Simulation summary

Crystal	Space group	Theory	Ta–neighbour distance averaged over the 12 closest atoms [Å]
NbTaTi2Si2Ge2	Pmm2	PBE	2.857
ZrTa2Ga9	C2/m	PBEsol	2.832